Simulation summary

KBi2TaO6 (#99) / r2SCAN / formation energy -1.95 eV/atom
NaHZr2O5 (Cm) / PBE / formation energy -2.61 eV/atom
Pb2ZrTiO6 (P4mm) / r2SCAN (remark: doubtful: it includes the strain energy of another functional's geometry) / formation energy -2.62 eV/atom
MnTiAsSb (P3m1) / MACE-MPA-0 (machine-learned potential) / formation energy -0.41 eV/atom
ordered Hf0.5Ti0.5Si (#47) / PBEsol (remark: doubtful: it includes the strain energy of another functional's geometry) / formation energy -0.54 eV/atom
HfZrNbS6 (#156) / vdW-DF2 (remark: doubtful: it includes the strain energy of another functional's geometry) / formation energy -1.57 eV/atom
AlB7P8 (#25) / rev-vdW-DF2 / formation energy 0.14 eV/atom
Ta5WC2N4 (#8) / PBEsol (remark: doubtful: it includes the strain energy of another functional's geometry) / formation energy -0.96 eV/atom
CaMgS2 (#123) / revTPSS (remark: doubtful: it includes the strain energy of another functional's geometry) / formation energy -1.84 eV/atom
SnMoO5 (#31) / SCAN (remark: doubtful: it includes the strain energy of another functional's geometry) / formation energy -1.86 eV/atom
LiCrOS (#156) / r2SCAN (remark: not the ground state; doubtful: it includes the strain energy of another functional's geometry) / formation energy -1.61 eV/atom
Ca2CoAsO6 (#12) / PBE+U / formation energy -2.32 eV/atom
ordered Mg0.75Cd0.25F2 (#221) / PET-MAD-S 1.6 (machine-learned potential) / formation energy -3.37 eV/atom
Ca5Ge3H (#140) / r2SCAN (remark: doubtful: it includes the strain energy of another functional's geometry) / formation energy -0.72 eV/atom
ordered Mg0.5Zn0.5PbSb2 (#82) / MACE-MPA-0 (machine-learned potential) / formation energy 0.03 eV/atom
LiNaO (#139) / PBE / formation energy -1.34 eV/atom